Computed values

tetragonal YSc₂InN₄ (space group I4̄m2) by DFT-PBE → lattice constant a 4.668 Å, lattice constant c 9.313 Å
rhombohedral ordered Mg₀.₂₅Zn₀.₇₅O (space group R3̄m) by DFT-PBE → lattice constant a 3.051 Å, lattice constant c 29.82 Å, density 5.894 g/cm³, mean distance to the nearest neighbour 2.149 Å, shortest distance between two atoms 2.128 Å
ScNbGa2Sb2 (space group Pm) by DFT-PBEsol → lattice constant a 3.937 Å, lattice constant b 3.924 Å, lattice constant c 7.780 Å, density 7.438 g/cm³, mean distance to the nearest neighbour 2.801 Å, mean distance from Ga to its 6 nearest neighbours 2.804 Å
PbCdI4 (space group P3m1) by PBE+D3(BJ) → lattice constant a 4.367 Å, lattice constant c 13.93 Å